Computed values

Calculations on Nb2VAlN2 [Imm2] with DFT (PBEsol) yield a bulk elastic modulus of 209 GPa.
Calculations on tetragonal Ca4BiSeSI [#119] with WC yield a conduction-band effective mass of 0.30 m0.
With HSE06 hybrid DFT, we obtain for rhombohedral Cu5Sn [#155] a min. optical phonon freq. at Γ (imag. as negative) of 83.74 1/cm.
Calculations on Pt5CdP [P4/mmm] with WC yield a density of states within about 0.2 eV of the Fermi energy of 0.453 states/eV per atom.
With CAM-B3LYP, we obtain for tetragonal AuIn2SbTe2 [#119] (on the lattice of AgIn2SbTe2) a computed minimum direct band gap of 1.996 eV.
With r2SCAN meta-GGA, we obtain for tetragonal Al4NPAs2 [#111] (+1% biaxial strain in the (001) plane) a computed E_gap of 0.4 eV.
Calculations on orthorhombic TiNb [#74] with DFT (PBEsol) yield a V/N of 17 Å³ per atom.
As measured, YFeO3 (Pnma) has a band gap of 2.6 eV (n-type electrode). With HSE06 hybrid DFT, we obtain for YFeO3 [R-3c] (on the lattice of LaFeO3) a computed E_gap of 2.3 eV.
With PET-OMAD-S (machine-learned potential), we obtain for tetragonal CuAl2AsS2 [#119] a V/N of 20 Å³ per atom.
Calculations on tetragonal WRu5Al4 [#123] with HSE06 hybrid DFT yield a computed E_gap of 0.0 eV.
Calculations on tetragonal TiW2Pt2Al3 [#99] with MACE-MPA-0 (machine-learned potential) yield a formation energy per atom of -0.5 eV atom⁻¹.
Calculations on orthorhombic Sc2SSe2 [#71] (at 2 GPa) with HSE12 yield a computed minimum direct band gap of 2.107 eV.
Calculations on triclinic LiSe [#2] with DFT-LDA yield a computed minimum direct band gap of 0.767 eV.
Calculations on cubic SnAgGe [#216] (on the lattice of SnPtGe) with DFT-LDA (remark: doubtful) yield a Fermi-surface average of v_F of 9.206 10⁵ m/s.
Calculations on tetragonal Ti5Ir [#123] with revTPSS (remark: doubtful: it includes the strain energy of another functional's geometry) yield a formation energy per atom of -0.3 eV atom⁻¹.
Calculations on trigonal LuGeTe3 [#162] with LMBJ yield a computed E_gap of 1.0 eV.
Calculations on orthorhombic CrNb2CN2 [#71] with HSE06 hybrid DFT yield a formation energy per atom of -0.8 eV atom⁻¹.
Calculations on SrCa3Zn2 [P4/mmm] with DFT (PBEsol) (remark: doubtful) yield an ω_p ∥ c of 3.131 eV.
Calculations on Cs2HgSe2 [I4/mmm] with DFT (PBEsol) yield a formation energy per atom of -0.9 eV atom⁻¹.
In experiments on unstrained CoFe (Pm-3m), the saturation moment per atom is 2.5 μB (0 K). Calculations on B2 CoFe [Pm-3m] (-1.2% biaxial strain in the (110) plane) with r2SCAN meta-GGA yield a magnetization M of 2.4 μB/atom.
Calculations on Y2NiMg [P4/mmm] with MACE-MPA-0 (machine-learned potential) yield an elastic tensor component C44 of 31.83 GPa, a ν_VRH of 0.287, a longitudinal wave speed c_L in a polycrystal of 4.286 km/s, a transverse wave speed c_T in a polycrystalline solid of 2.342 km/s and a Debye temperature (elastic) of 271.3 K.
Calculations on orthorhombic Al2NP [#26] with r2SCAN meta-GGA yield a computed minimum direct band gap of 1.164 eV.
With DFT-LDA, we obtain for TaTiHf4Si4 [P4/m] (remark: doubtful: it includes the strain energy of another functional's geometry) a formation energy per atom of -0.8 eV atom⁻¹.
With r2SCAN meta-GGA, we obtain for Cu2SiSe3 [Imm2] (at 0.5 GPa) a largest Si–ligand distance in the first coordination shell of 2.421 Å and a relative volume change of -0.682 %.
Calculations on tetragonal MgCdHg2S4 [#121] with HSE06 hybrid DFT yield a computed minimum direct band gap of 1.721 eV.
With MACE-MPA-0 (machine-learned potential), we obtain for trigonal CaLaZn3In [#156] a min. optical phonon freq. at Γ (imag. as negative) of 47.80 1/cm.
With rev-vdW-DF2, we obtain for trigonal TiMnTe4 [#164] (at 2 GPa) a magnetization M of 0.4 μB/atom.
With r2SCAN meta-GGA, we obtain for tetragonal RuNi5Sn2 [#139] a formation energy per atom of 0.0 eV atom⁻¹.
With rev-vdW-DF2, we obtain for Ti2AuB2 [Cmmm] a density of states within about 0.2 eV of the Fermi energy of 0.408 states/eV per atom.
In experiments on SrMoO4 (I41/a), the refractive index is 1.91 (at 589 nm). Calculations on scheelite-type strontium molybdate with r2SCAN meta-GGA yield a min. optical phonon freq. at Γ (imag. as negative) of 96.38 1/cm, an orientationally averaged electronic relative permittivity ε_r,∞ of 3.458, a mean long-wavelength refractive index of 1.860 and a Δn (n_e − n_o) of 0.002.
Calculations on monoclinic YSc2AlN4 [#6] with r2SCAN meta-GGA yield a conduction-band effective mass of 0.76 m0.
Calculations on La2InSn [P4/mmm] (on the lattice of La2InGa) with HSE06 hybrid DFT (remark: without LO-TO splitting) yield a highest phonon wavenumber at q = 0 (without LO–TO splitting) of 123 1/cm.